DFT results

Ti₃CuO in Cmcm, No. 63, (010)-oriented surface by PBEsol -> E_surf 2.15 J/m^2
Ba₆Cd₂In in Fmmm, No. 69 by LDA -> enthalpy of formation -0.28 eV atom⁻¹
Ba16Hf7WO32 in P4/mmm by PBEsol -> net spin moment 0.00 Bohr magnetons per atom
Ba(N₃)Cl in P2₁/m, No. 11 by r²SCAN+U ΔSCF, scaled to measurement -> estimated E_abs (Ce³⁺, lowest 4f→5d) 4.16 eV
disodium cyanamide (Na₂CN₂) in C2/m, No. 12 by HSE06 -> theoretical direct band gap 4.87 eV
La₄GeAsTe₂ in P2/m, No. 10 by RPBE -> adsorption energy of atomic hydrogen at the GGA-RPBE level 0.01 eV, adsorption energy of OH calculated with the RPBE functional -1.15 eV, E_ads(H) − E_ads(OH) (RPBE) 1.15 eV
In₂HfS₃ in P2₁/m, No. 11 by r2SCAN -> mass density 5.50 g/cm^3, energy relative to the most stable decomposition products 28 meV/atom, crystal binding energy relative to isolated atoms 4.45 eV atom⁻¹
AlTiN₂ in P4/mmm, No. 123 by r2SCAN -> elongation of the Wulff shape 1.01, flatness of the minimum-surface-energy crystal shape 1, fraction of the Wulff shape covered by the predominant {hkl} family 60 %, Wulff-averaged surface energy 1.50 J/m^2, E_f of a 5 nm nanoparticle -1.403 eV atom⁻¹, Wulff shape sphericity Ψ 0.86
Sr₆Ga₇O₁₆ in I4̄3d, No. 220 by r2SCAN -> net spin moment 0.00 Bohr magnetons per atom
BaLaGa₃O₇ in Cmm2, No. 35, (131)-oriented surface by r2SCAN -> E_surf 1.09 J/m^2
CuNiMnO₄ in P4₁22, No. 91, (103)-oriented surface by r²SCAN+U (remark: may be polar) -> E_surf 1.45 J/m^2
SnGe₁₁N₁₆ in Pm, No. 6 by r²SCANh (remark: with spin-orbit coupling) -> energy relative to the most stable decomposition products 36 meV/atom
Cd₅Te₄S in R3m, No. 160 by r²SCAN+rVV10 -> mass density 5.62 g/cm^3, energy relative to the most stable decomposition products 32 meV/atom, crystal binding energy relative to isolated atoms 2.50 eV atom⁻¹
zinc tantalate (ZnTa₂O₆) in Pbcn, No. 60 by r2SCAN -> enthalpy of formation -2.79 eV atom⁻¹
samarium vanadate (SmVO₄) in I4₁/amd, No. 141 by r2SCAN -> shear elastic modulus 47 GPa, tensile modulus 127 GPa
BaNb₄O₁₁ in P6₃22, No. 182 by r2SCAN -> theoretical E_g 3.18 eV
BaAgPb₄ in Cmcm, No. 63 by r2SCAN -> net spin moment 0.00 Bohr magnetons per atom
Ba24TiSi7O40 in I-4m2, (112) surface by r2SCAN -> E_surf 0.79 J/m^2
SrMg₂In₂ in I4/mmm, No. 139 by r²SCAN+rVV10 -> shear elastic modulus 15 GPa, tensile modulus 41 GPa
Hf₃Ge₂ in P4/mbm, No. 127, isolated Si solute atom by r2SCAN -> heat of solution of silicon on the germanium sublattice -1.32 eV, heat of solution of silicon on the germanium sublattice at the solubility limit 0.02 eV, Si_Ge defect relaxation volume ΔV_rel -2.0 Å3, Si–vacancy binding energy for Si on the Ge site -0.18 eV
BeZnGe₂As₄ in I4̄, No. 82, (211)-oriented surface by r2SCAN -> E_surf 0.90 J/m^2
Ga2SbP in I-42d by r²SCAN with spin-orbit coupling -> overall proportion of VBM spin polarization along one axis from r2SCAN 50 %, CB-edge spin splitting Δ_c from r2SCAN 7 meV, linear spin-splitting coefficient at the conduction band minimum (r2SCAN) 0.37 eV Å, r2SCAN Rashba fraction of the CBM spin texture 51 %, r²SCAN single-axis weight of the spin polarisation at the bottom of the conduction band 100 %, r²SCAN-calculated overall uniaxial share of spin polarisation at the conduction band edge 50 %
Sc₅Zr₃N₈ in R3̄m, No. 166 by r²SCAN+rVV10 -> theoretical E_g 0.00 eV
Ag3Sn2Ge3P6 in I-43m, (100) surface by r2SCAN (remark: may be polar) -> E_surf 0.82 J/m^2
pyrochlore Y2Ge2O7 in Fd-3m, V on Y's site by r²SCAN, against HSE06's band edges -> position of the defect's donor level below E_CBM 2.73 eV, acceptor charge transition level referenced to the VBM 4.11 eV, distance of the deepest charge transition level from the closer band edge 2.46 eV
PdAg8Ge7Si8P24 in Cm by r2SCAN -> volume 20.0 A^3/atom
Mg₅Te₄S in I4̄, No. 82 by DD-r²SCANH with spin-orbit coupling -> excess of the smallest direct bandgap over the fundamental bandgap at the DD-r2SCANH level 0.00 eV
Y₂PS in I4₁/amd, No. 141 by r²SCAN+rVV10 -> shear elastic modulus 66 GPa, tensile modulus 161 GPa
Rb₂HgSe₂ in Pbam, No. 55, (101)-oriented surface by r²SCAN+rVV10 -> E_surf 0.32 J/m^2
Ca3Pt2Ge3 in Cmcm by r2SCAN -> volume 21.0 A^3/atom
AlSb₃O₆ in Cmc2₁, No. 36, (010)-oriented surface by band alignment in G0W0 (on r²SCAN's bands) (remark: the crystal distorts in a learned potential) -> ionisation potential of the most stable crystal face from one-shot GW 7.36 eV, E_vac − E_CBM (G_0W_0) 2.67 eV
PdGeS in Pca2₁, No. 29 by r²SCAN+rVV10 -> volume 17.1 A^3/atom